First-principles data

methylated amorphous SiO2 as a model for SiOCH, with 2.8 Si–CH3 nm⁻² and 1.4 OH nm⁻², (2,4-dimethylpentadienyl)(ethylcyclopentadienyl)ruthenium adsorbed on a full inhibitor layer of acetic acid (bound by AcOH + OH* → C2H3O2* + H2O; 0.7 per nm²), 1.45 nm² cell, gas at 10 Pa by transition-state theory on optB88-vdW//r2SCAN+rVV10 (remark: not checked against measurements; one patch of a glass that a learned potential made; the slab may have a lower form; with estimated vibrations) => log10 of the equilibrium fractional coverage by the intact molecule, ignoring reactions (250 °C) -7.2
bare W(110) surface, trichloro(cyclopentadienyl)hafnium adsorbed on a full inhibitor layer of acetylacetone (enol) (bound by Hacac → C5H7O2* + ½ H2; 2.7 per nm²), less one molecule per cell,, 1.48 nm² cell, gas at 10 Pa by transition-state theory on rev-vdW-DF2//r2SCAN+rVV10 (remark: not checked against measurements; with estimated vibrations) => log10 of the equilibrium fractional coverage by the intact molecule, ignoring reactions (250 °C) 0.0